First-principles data

H* on β-Si3N4(0001) covered with 6.0 NH2 and 6.0 NH per nm² (coverage of 0.67 nm⁻²) was studied in r2SCAN+rVV10 (remark: a self-trapped state could be lower), where its shortest bond from adsorbate H to surface N equals 1.03 Å.